Calculated properties

According to PBEsol on HSE06 geometries, gallium-site tantalum (TaGa) in beta-gallia (charge +1, spin 1/2, on the Ga site with 6 O at a mean 2.00 Å, about Cs symmetry, nucleus: O with 3 Ga at 1.89 to 2.08 Å and 1 Ta at 2.14 Å, 2.14 Å from the atom with the most spin, mean of 2 alike) (remark: sensitive to the k-mesh) has a Fermi contact hyperfine coupling a_iso of ¹⁷O of -18.7 MHz, an A_dip(¹⁷O) (A∥ = A_iso + 2A_dip) of -1.44 MHz, a ¹⁷O nuclear quadrupole coupling e²Qq/h of -2.22 MHz and a ∫(ρ↑ − ρ↓) dV over the atom's Voronoi cell of 0.029 electrons.

At the HSE06 level, a hafnium–hafnium defect pair (HfLa–HfLa) in hexagonal lanthanum(III) oxide in P-3m1, trigonal (charge +1, spin 1/2, about C1 symmetry, nucleus: O with 1 Hf at 2.05 Å and 3 La at 2.39 to 2.46 Å, 2.05 Å from the atom with the most spin, mean of 2 alike) (remark: this charge is never the stable one) shows a Fermi contact hyperfine coupling a_iso of ¹⁷O of -4.19 MHz, an A_dip(¹⁷O) (A∥ = A_iso + 2A_dip) of -4.44 MHz, a ∫(ρ↑ − ρ↓) dV over the atom's Voronoi cell of 0.068 electrons, a s-orbital spin population in the atom's PAW sphere of 0.001 electrons and a l = 1 component of the spin population in the atom's PAW sphere of 0.018 electrons.

At the DD-PBE0 on HSE06 geometries level, Zn on Al's site next to interstitial H in alpha-Al2O3 in R-3c (charge +2, spin 1, about C1 symmetry, nucleus: O with 4 Al at 1.88 to 2.03 Å, 4.46 Å from the atom with the most spin) shows a Fermi contact hyperfine coupling a_iso of ¹⁷O of -13.2 MHz, an A_dip(¹⁷O) (A∥ = A_iso + 2A_dip) of -12.6 MHz, a ¹⁷O nuclear quadrupole coupling e²Qq/h of -1.02 MHz and a ∫(ρ↑ − ρ↓) dV over the atom's Voronoi cell of 0.143 electrons.

According to DD-PBE0 on HSE06 geometries, an yttrium–silicon defect pair (YHf–SiHf) in zircon-type hafnium orthosilicate (charge -2, spin 1/2, about C1 symmetry, nucleus: O with 1 Si at 1.59 Å and 1 Hf at 2.08 Å, 2.72 Å from the atom with the most spin) has a Fermi contact hyperfine coupling a_iso of ¹⁷O of -64.0 MHz, an A_dip(¹⁷O) (A∥ = A_iso + 2A_dip) of -5.29 MHz, a ¹⁷O nuclear quadrupole coupling e²Qq/h of -2.66 MHz and a ∫(ρ↑ − ρ↓) dV over the atom's Voronoi cell of 0.053 electrons.

According to r2SCAN on HSE06 geometries, a vacancy–yttrium defect pair (VO–YHf) in ferroelectric orthorhombic hafnium dioxide (charge 0, spin 1/2, on the O site with 3 Hf at a mean 2.10 Å, about C1 symmetry, nucleus: O with 4 Hf at 2.09 to 2.33 Å, 2.2 Å from the atom with the most spin) (remark: the electron may be partly the host's own; in a test radical the isotropic part was over 25% off the all-electron value) has a Fermi contact hyperfine coupling a_iso of ¹⁷O of -19.1 MHz and an A_dip(¹⁷O) (A∥ = A_iso + 2A_dip) of -5.22 MHz.

At the DD-PBE0 on HSE06 geometries level, B on Mg's site next to Li on Mg's site in MgO in Fm-3m (charge +1, spin 1/2, about Cs symmetry, nucleus: O with 5 Mg at 2.01 to 2.06 Å, 3.07 Å from the atom with the most spin, mean of 2 alike) (remark: HSE06, which gave the structure, may spread the hole too far) shows a Fermi contact hyperfine coupling a_iso of ¹⁷O of -3.26 MHz, an A_dip(¹⁷O) (A∥ = A_iso + 2A_dip) of -4.07 MHz, a ¹⁷O nuclear quadrupole coupling e²Qq/h of 0.95 MHz and a ∫(ρ↑ − ρ↓) dV over the atom's Voronoi cell of 0.022 electrons.

At the DD-PBE0 on HSE06 geometries level, a gallium–fluorine defect pair (GaHf–FO) in HZO in Pc, monoclinic (polar orthorhombic phase, Hf and Zr in alternate (001) planes, charge +1, spin 1/2, on the O site with 2 Hf and 1 Zr at a mean 2.11 Å, about C1 symmetry, nucleus: O with 1 Ga at 1.95 Å and 2 Zr at 2.05 to 2.20 Å, 2.76 Å from the atom with the most spin) (remark: a lower, rearranged state exists) shows a Fermi contact hyperfine coupling a_iso of ¹⁷O of -3.86 MHz, an A_dip(¹⁷O) (A∥ = A_iso + 2A_dip) of -5.25 MHz, a ¹⁷O nuclear quadrupole coupling e²Qq/h of -3.02 MHz and a ∫(ρ↑ − ρ↓) dV over the atom's Voronoi cell of 0.028 electrons.

At the HSE06 level, a titanium–scandium defect pair (TiZr–ScZr) in monoclinic zirconium oxide (charge 0, spin 1/2, about C1 symmetry, nucleus: O with 3 Zr at 2.04 to 2.18 Å, 2.9 Å from the atom with the most spin) (remark: a lower, rearranged state exists) shows a Fermi contact hyperfine coupling a_iso of ¹⁷O of -4.25 MHz, an A_dip(¹⁷O) (A∥ = A_iso + 2A_dip) of -4.97 MHz, a ¹⁷O nuclear quadrupole coupling e²Qq/h of -0.95 MHz, an asymmetry parameter η of 0.56, a ∫(ρ↑ − ρ↓) dV over the atom's Voronoi cell of 0.027 electrons and a s-orbital spin population in the atom's PAW sphere of 0.001 electrons.